Computed values

Compound & Case & Method & Remark & Result \\
\hline
MoBr₄ → Si₂Cl₆ → H₂ thermal ALD cycle for MoSi₂ on Si-terminated hex-MoSi₂(101̄1) & doses: 10 Pa for 2 s then 100 Pa for 10 s then 100 Pa for 10 s, with 5 s purges & a mean-field microkinetic model on rev-vdW-DF2 (worse than guessing on published processes) & this model missed its lab check; growth from the precursor alone may be false; some by-products' volatility is assumed; saturation is unsure, as dense layers rebuild the surface; self-limited growth, off the film's composition & net Mo atom uptake per ALD cycle at 300 °C 1.3 atoms/nm²; net Si atom uptake per ALD cycle at 300 °C 0.00 atoms/nm²; net Mo atom uptake per ALD cycle at 400 °C 2.5 atoms/nm²; net Si atom uptake per ALD cycle at 400 °C 0.057 atoms/nm² \\
thermal atomic layer deposition of Mo on the (321) face of molybdenum from bis(η6-ethylbenzene)molybdenum(0) and then H₂ & doses: 10 Pa for 2 s then 100 Pa for 10 s, with 5 s purges, PhEt: ethylbenzene & a mean-field microkinetic model on RPBE//rev-vdW-DF2 (worse than guessing on published processes) & this model missed its lab check; every site acts as a step edge in the model; the precursor already loosens a ligand as it lands; the model has no sink for the precursor's carbon, so any that stays limits growth; saturation is unsure, as dense layers rebuild the surface; no growth of Mo, with solid C favoured; that may be false, as this functional puts deposition too far uphill; the precursor alone deposits more if its residues can form a compound; a gap in growth may be false, as a full layer can jam in the model & net Mo atom uptake per ALD cycle at 300 °C 0.00 atoms/nm² \\